DFT-LDA gives 1L Al2SSe2 (α-In2Se3 prototype, bottom→top Se-Al-S-Al-Se) (in a form with sixfold metals and the middle anion off-centre, on the polar form's lattice) (remark: not checked against measurements) an energy difference ΔE with respect to the polar phase of 122.72 meV per 5-atom cell.
r2SCAN molecular dynamics gives the recoil ejection of WH from the surface of initially bare W(110), then modified (added H: 7.1 per nm²) (kick along the outward normal to the group WH as a whole with ligands that it shared with its neighbours, which has 10 W-W, 2 W-H and 2 H-W bonds to the surface and whose W lies 1.07 Å below the highest atom, 0.85 nm² cell at 0 K, one trajectory after a recoil of 11.43 eV, the departing fragment being the kicked atoms with any ligands that hung on them, less any that have broken away) an inward force on the departing fragment at 16.19 fs of 4.01 eV/Å, an inward force on the departing fragment at 31.59 fs of 3.34 eV/Å, an inward force on the departing fragment at 50.23 fs of 4.04 eV/Å, an inward force on the departing fragment at 71.83 fs of 3.76 eV/Å, an inward force on the departing fragment at 95.65 fs of 2.51 eV/Å and an inward force on the departing fragment at 127.57 fs of 1.59 eV/Å.
r2SCAN on HSE06 geometries gives platinum substituting for silicon (PtSi) in 3C-silicon carbide (3C polytype, charge -1, spin 3/2, about Td symmetry, nucleus: Si with 4 C at 1.85 to 1.90 Å, 3.1 Å from the atom with the most spin, mean of 12 alike) a Voronoi spin population of the atom of 0.029 electrons.
r2SCAN meta-GGA predicts that a complex of substitutional carbon and substitutional carbon (CGe–CGe) in diamond-cubic germanium (net spin 1 μB at charge -1 and 0 μB at charge -2) (remark: the spin is unsure; the pair isn't bound at some charges; one charge would lose its carrier to a band; such values missed their lab check) has a PL FWHM (0 K, hole capture, initial charge -2) of 0.08 eV.